Calculated properties

## SrCrNiP2 [I-4m2], neutral C interstitial, 25-atom cell
PBEsol results
electronic DOS in a window of about ±0.4 eV centered on the Fermi energy: 0.612 states/eV per atom

## Al$_{3}$AuY$_{3}$Si$_{2}$ [P31m], neutral $\mathrm{V_{Si}}$ defect, 27-atom cell
HSE06 results
electronic DOS in a window of about ±0.4 eV centered on the Fermi energy: 0.354 states/eV per atom

## Pt$_{2}$Si (diplatinum silicide) [P31m], $\mathrm{Ta_{Pt}}$ defect (4-fold site), 1 in 18
r2SCAN results
electronic DOS in a window of about ±0.4 eV centered on the Fermi energy: 0.304 states/eV per atom

## ordered Hf$_{0.25}$Ti$_{0.75}$Si [Pmc2$_{1}$], neutral $\mathrm{V_{Hf}}$ defect, 32-atom cell
HSE12s results
electronic DOS in a window of about ±0.4 eV centered on the Fermi energy: 0.370 states/eV per atom

## Nb$_{2}$HfB$_{4}$ [Immm]
rMS-RPBEl results
electronic DOS in a window of about ±0.4 eV centered on the Fermi energy: 0.175 states/eV per atom

## HfTi2Fe3Rh3Ga3 [Imm2]
PBEsol results
electronic DOS in a window of about ±0.4 eV centered on the Fermi energy: 0.299 states/eV per atom

## In$_{2}$ZnPd$_{8}$ [C2/m]
r2SCAN results
electronic DOS in a window of about ±0.4 eV centered on the Fermi energy: 0.431 states/eV per atom

## Au$_{2}$Ti [P4/nmm]
OFR2 results
electronic DOS in a window of about ±0.4 eV centered on the Fermi energy: 0.485 states/eV per atom

## GaPt$_{6}$Hf [P4/mmm], neutral $\mathrm{N_{i}}$ defect, 32-atom cell
HISS results
electronic DOS in a window of about ±0.4 eV centered on the Fermi energy: 0.294 states/eV per atom

## La8As3P3N [R-3m], neutral As vacancy, 30-atom cell
LDA results
electronic DOS in a window of about ±0.4 eV centered on the Fermi energy: 0.583 states/eV per atom

## ordered Ge$_{1.5}$Si$_{2.5}$C$_{3}$ [Cm], neutral $\mathrm{Si_{Ge}}$ defect (next to 2 C), 42-atom cell
TPSS results
electronic DOS in a window of about ±0.4 eV centered on the Fermi energy: 0.119 states/eV per atom

## ZnAu$_{4}$Ba$_{2}$Ge$_{3}$ [P$\bar{4}$m2]
optB88-vdW results
electronic DOS in a window of about ±0.4 eV centered on the Fermi energy: 0.425 states/eV per atom

## Ti$_{2}$LaBaN$_{5}$ [P4/mmm]
r2SCAN results
electronic DOS in a window of about ±0.4 eV centered on the Fermi energy: 0.487 states/eV per atom

## BaLa4 [I4/mmm], neutral La vacancy (next to 4 Ba and 8 La), 25-atom cell
OFR2 results
electronic DOS in a window of about ±0.4 eV centered on the Fermi energy: 1.681 states/eV per atom

## InRuZr$_{6}$ [R$\bar{3}$]
optB88-vdW results
electronic DOS in a window of about ±0.4 eV centered on the Fermi energy: 1.006 states/eV per atom

## Al$_{5}$Ag [P3m1]
PBEsol results
electronic DOS in a window of about ±0.4 eV centered on the Fermi energy: 0.373 states/eV per atom

## Al$_{4}$CuPdCa$_{2}$ [Amm2], neutral $\mathrm{V_{Pd}}$ defect, 32-atom cell
AM05 results
electronic DOS in a window of about ±0.4 eV centered on the Fermi energy: 0.404 states/eV per atom

## MoNb$_{3}$N$_{4}$ [P$\bar{6}$m2]
r2SCAN results
electronic DOS in a window of about ±0.4 eV centered on the Fermi energy: 0.317 states/eV per atom

## Zr$_{4}$YO$_{9}$ [P1]
optB86b-vdW results
remark: doubtful: the average over energy may be far from the value at the Fermi level itself, and can even change the other way
electronic DOS in a window of about ±0.4 eV centered on the Fermi energy: 0.304 states/eV per atom

## In$_{5}$MnLa [P4/mmm]
PBEsol results
electronic DOS in a window of about ±0.4 eV centered on the Fermi energy: 0.612 states/eV per atom
spin polarization near the Fermi level: -28.09 %
largest local spin magnetic moment μ$_{spin}$: 3.084 μB

## NbMoAs$_{3}$ [C2/m]
BEEF-vdW results
electronic DOS in a window of about ±0.4 eV centered on the Fermi energy: 0.499 states/eV per atom

## Ba7Bi3O2 [I4/mmm], neutral O vacancy, 24-atom cell
r2SCAN results
electronic DOS in a window of about ±0.4 eV centered on the Fermi energy: 0.645 states/eV per atom

## Cu$_{7}$Ni$_{5}$ [C2/m], $\mathrm{Pt_{Ni}}$ defect (next to 10 Cu and 2 Ni), 1 in 15
r2SCAN+rVV10 results
electronic DOS in a window of about ±0.4 eV centered on the Fermi energy: 0.804 states/eV per atom
spin polarization near the Fermi level: -45.94 %
largest local spin magnetic moment μ$_{spin}$: 0.476 μB

## NiPt$_{2}$Y$_{3}$ [P2$_{1}$/m]
r2SCAN results
electronic DOS in a window of about ±0.4 eV centered on the Fermi energy: 0.619 states/eV per atom